First-principles data

crystal, space group, functional, theoretical Eg^dir [eV], theoretical E_gap with SO coupling [eV]
SrGa2O(BO3)2, Cm, HSE06, 5.94, 5.75